Calculated properties

Compound  Space group  Method  Lowest optical phonon at the zone centre (negative if imaginary) [cm⁻¹]
SrBe2PAs  I4mm, no. 107  PBEsol  96.52